Computed values

| Compound | Space group | System | Method | Result |
|---|---|---|---|---|
| K2SrSnBr6 | R3 | neutral potassium interstitial, 30-atom cell, from the pure elements | PET-OMat-S+D3(BJ) (machine-learned potential) | formation enthalpy -0.9 eV |
| Bi8Se3 | C2/m | tellurium-on-selenium substitution (6-fold site), 1 in 9 | vdW-DF2 | calculated electronic gap between occupied and empty levels 0.000 eV |